Calculated properties

monoclinic ordered Sc₀.₅In₀.₅N in No. 15, neutral Nᵢ center, 32-atom supercell, referenced to the pure elements by DFT-LDA (remark: doubtful: it includes the strain energy of another functional's geometry) => formation energy E_f 2.5 eV
(110)-oriented tetragonal Au₈Ge surface in No. 139, 18.5 Å thin film by HSE => D(E) averaged from about 0.2 eV below to about 0.2 eV above E_F 0.284 states/eV per atom
monoclinic ordered In₀.₆Ga₀.₄P₀.₈Sb₀.₂ in No. 8 by GGA-PBEsol => longitudinal sound speed in the polycrystalline material 4.802 km s⁻¹, transverse elastic wave velocity in the polycrystal 2.681 km s⁻¹, θ_D from the mean sound velocity 304.9 K
tetragonal WRhPt₁₄ in No. 123, neutral W_Pt center (site 2 of 5), 32 atoms per supercell by HSE => D(E) averaged from about 0.4 eV below to about 0.4 eV above E_F 0.818 states/eV per atom
Mo2S3Te in P2/m, sheet, 2 layers by rVV10 => ionisation energy 4.5 eV
(001)-oriented tetragonal Ba₂AgO₄ surface in No. 139, 12.9 Å thin film by optB86b-vdW => D(E) averaged from about 0.2 eV below to about 0.2 eV above E_F 0.332 states/eV per atom
rutile germanium dioxide in No. 136, Ir_Ge center, 1 out of 16 by HSE => computed energy of the lowest unoccupied state relative to the highest occupied state 1.887 eV, net magnetic moment of the simulation cell (spin only) 1 μ_B, max. atomic spin moment m_s 0.574 μ_B
rhombohedral Na₃HgF₆ in No. 146, neutral Va_Na center (site 1 of 3), 30-atom supercell, referenced to the pure elements by MACE-MPA-0 (machine-learned potential) => formation energy E_f 5.6 eV
tetragonal calcium nickel nitride (CaNiN) in No. 131, Cu_Ni center, 1 out of 8 by GGA-PBEsol => D(E) averaged from about 0.4 eV below to about 0.4 eV above E_F 0.476 states/eV per atom, spin polarisation of the electronic states near the Fermi level -4.46 %, max. atomic spin moment m_s 0.476 μ_B
zinc-blende GaN in F-43m, F substituting for N, 1 in 16 by r2SCAN+D4 => energy of substitution 0.5 eV
monoclinic Ti₄Ta₂C₅ in No. 12 by GGA-PBEsol => ΔE_f -0.9 eV atom⁻¹
hexagonal vanadium monosulfide (VS) in No. 187, (112̄0) surface, 6.2 Å thin film by DFT-LDA => workfunction 4.3 eV